Simulation summary

* F out-diffusion at the Rh(100) surface, 1.7 F atoms/nm², from its most stable site 2.15 to 4.3 Å deep to that on the surface: rev-vdW-DF2 (remark: not checked against measurements; the saddle leads to a state with a displaced host atom) zero-point-exclusive overall barrier height 0.04 eV, ZPE correction to the activation energy -0.03 eV, frequency factor at 300 °C 8.6e+12 s⁻¹
* reactant complex of the gas-phase ligand exchange Ru(acac)2(CO)2 + AlH3 → RuH(acac)(CO)2 + AlH2(acac), singlet; acac: acetylacetonate: r2SCAN-D4//ωB97X-D3(BJ) (remark: not checked against measurements) H(298 K) − ΣH(free reactants, 298 K) -95.1 kJ mol⁻¹
* β-Si3N4 (0001) facet functionalized with NH2 at 6.0/nm² and NH at 6.0/nm², O atom (in a molecule with no bond to the surface; bonded to C; accepting an H bond from N, accepting an H bond from O) of intact adsorbed 2,2,6,6-tetramethyl-3,5-heptanedione (enol), coverage 0.67 per nm²: r2SCAN ΔSCF on r2SCAN+rVV10 geometries (remark: its lab check passed, but had no case like this; less sure, as electrons probably drifted into a level that the hole pulls down) EB(O 1s) (adsorbate-free surface E_vac = 0, calibrated to one experimental line) 536.29 eV
* hydroxylated anatase TiO2(001), with 4.7 terminal OH per nm², reaction O-H* + Ta(NMe2)5 → O-Ta(NMe2)4* + HNMe2 (first ligand exchange), 1.28 nm² cell: rev-vdW-DF2//r2SCAN+rVV10 (remark: r2SCAN+rVV10 missed its lab check on barriers; no saddle was found; the barrier from the intact adsorbed state is unknown) energetic span of the reaction path, desorption included (largest rise from any state to a later one) 0.67 eV